{"formula": "NiSi", "sg": "Pnma", "case": "cleavage on the (100) plane, MnP-type structure, axes b < a < c, cut between atomic planes 0.87 Å apart, with Ni outermost on one side and Si on the other", "xc": "r2SCAN meta-GGA", "density of broken bonds [per nm²]": 53.7, "longitudinal elastic stiffness along the plane's normal [GPa]": 309}
{"formula": "silicon nitride", "sg": "P6₃/m, #176", "case": "decohesion between adjacent (101̄1) planes, β-Si3N4-type structure, cut between atomic planes 0.26 Å apart, with N outermost on both sides", "xc": "r2SCAN meta-GGA", "density of broken bonds [per nm²]": 11.0, "longitudinal elastic stiffness along the plane's normal [GPa]": 504}
{"formula": "alumina", "sg": "R3̄c, #167", "case": "decohesion between adjacent (101̄1) planes, corundum structure, cleaved between layers 0.44 Å apart, both surfaces O-terminated", "xc": "r2SCAN meta-GGA", "density of broken bonds [per nm²]": 27.8, "longitudinal elastic stiffness along the plane's normal [GPa]": 515}
{"formula": "ruthenium", "sg": "Fm3̄m, #225", "case": "decohesion between adjacent (110) planes, bulk interplanar distance at the cut d = 1.34 Å", "xc": "r2SCAN meta-GGA", "density of broken bonds [per nm²]": 59.2, "longitudinal elastic stiffness along the plane's normal [GPa]": 630}
{"formula": "niobium", "sg": "Im3̄m, #229", "case": "decohesion between adjacent (100) planes, bulk interplanar distance at the cut d = 1.65 Å", "xc": "r2SCAN meta-GGA", "density of broken bonds [per nm²]": 55.0, "longitudinal elastic stiffness along the plane's normal [GPa]": 254}
{"formula": "GaP", "sg": "F-43m", "case": "cleavage on the (110) plane, cut between atomic planes 1.93 Å apart, with Ga and P outermost on both sides", "xc": "r2SCAN meta-GGA", "density of broken bonds [per nm²]": 9.5, "longitudinal elastic stiffness along the plane's normal [GPa]": 175}
{"formula": "FeAl", "sg": "Pm-3m", "case": "cleavage on the (110) plane, cut between atomic planes 2.01 Å apart, with Fe and Al outermost on both sides", "xc": "r2SCAN meta-GGA", "remark": "a lower, probably false magnetic state was set aside", "density of broken bonds [per nm²]": 70.1, "longitudinal elastic stiffness along the plane's normal [GPa]": 387}
{"formula": "Al₃Pd₂", "sg": "P3̄m1, #164", "case": "decohesion between adjacent (0001) planes, D513 structure, cut between atomic planes 1.50 Å apart, with Al outermost on both sides", "xc": "r2SCAN meta-GGA", "density of broken bonds [per nm²]": 32.5, "longitudinal elastic stiffness along the plane's normal [GPa]": 285}
{"formula": "carbon", "sg": "Fd3̄m, #227", "case": "decohesion between adjacent (100) planes, bulk interplanar distance at the cut d = 0.89 Å", "xc": "r2SCAN meta-GGA", "density of broken bonds [per nm²]": 31.6, "longitudinal elastic stiffness along the plane's normal [GPa]": 1116}
{"formula": "GaN", "sg": "P63mc", "case": "cleavage on the (10-10) plane, wurtzite structure, cut between atomic planes 1.84 Å apart, with Ga and N outermost on both sides", "xc": "r2SCAN meta-GGA", "density of broken bonds [per nm²]": 12.1, "longitudinal elastic stiffness along the plane's normal [GPa]": 361}
{"formula": "Al₃Ni₂", "sg": "P3̄m1, #164", "case": "decohesion between adjacent (0001) planes, D513 structure, cut between atomic planes 1.44 Å apart, with Al outermost on both sides", "xc": "r2SCAN meta-GGA", "density of broken bonds [per nm²]": 36.0, "longitudinal elastic stiffness along the plane's normal [GPa]": 324}
{"formula": "platinum dialuminide", "sg": "Fm3̄m, #225", "case": "decohesion between adjacent (110) planes, CaF2 prototype, layer spacing at the cut 2.09 Å, each side ending in a mixed Pt/Al plane", "xc": "r2SCAN meta-GGA", "density of broken bonds [per nm²]": 32.5, "longitudinal elastic stiffness along the plane's normal [GPa]": 205}
{"formula": "aluminum", "sg": "Fm3̄m, #225", "case": "decohesion between adjacent (100) planes, bulk interplanar distance at the cut d = 1.99 Å", "xc": "r2SCAN meta-GGA", "density of broken bonds [per nm²]": 50.3, "longitudinal elastic stiffness along the plane's normal [GPa]": 144}
{"formula": "copper", "sg": "Fm3̄m, #225", "case": "decohesion between adjacent (211) planes, bulk interplanar distance at the cut d = 0.73 Å", "xc": "r2SCAN meta-GGA", "density of broken bonds [per nm²]": 63.9, "longitudinal elastic stiffness along the plane's normal [GPa]": 264}
{"formula": "tungsten disilicide", "sg": "I4/mmm, #139", "case": "decohesion between adjacent (110) planes, C11b crystal, both fracture surfaces (W+Si)-terminated, layer spacing 2.27 Å at the cleavage plane", "xc": "r2SCAN meta-GGA", "density of broken bonds [per nm²]": 33.9, "longitudinal elastic stiffness along the plane's normal [GPa]": 506}
{"formula": "tantalum nitride", "sg": "P6̄m2, #187", "case": "decohesion between adjacent (0001) planes, structure type: WC, bulk layer spacing at the cut: 1.44 Å, terminations of the two faces: Ta/N", "xc": "r2SCAN meta-GGA", "density of broken bonds [per nm²]": 40.2, "longitudinal elastic stiffness along the plane's normal [GPa]": 864}
{"formula": "Mo", "sg": "Im-3m", "case": "cleavage on the (100) plane, cut between atomic planes 1.58 Å apart", "xc": "r2SCAN meta-GGA", "density of broken bonds [per nm²]": 60.4, "longitudinal elastic stiffness along the plane's normal [GPa]": 487}
{"formula": "titanium nitride", "sg": "Fm3̄m, #225", "case": "decohesion between adjacent (211) planes, titanium and nitrogen in the top layer of each fracture surface, split between planes spaced 0.86 Å apart", "xc": "r2SCAN meta-GGA", "density of broken bonds [per nm²]": 36.5, "longitudinal elastic stiffness along the plane's normal [GPa]": 564}
{"formula": "NaCl", "sg": "Fm-3m", "case": "cleavage on the (211) plane, cut between atomic planes 1.14 Å apart, with Na and Cl outermost on both sides", "xc": "r2SCAN meta-GGA", "density of broken bonds [per nm²]": 20.8, "longitudinal elastic stiffness along the plane's normal [GPa]": 51}